First-principles data

Within derived from HSE06, and from the study of doping limits (r2SCAN, against HSE06's band edges), Na8Mg9Al6SiP16 [P1] is found to have a separation of the n-type and p-type Fermi-level pinning energies of 0.53 eV.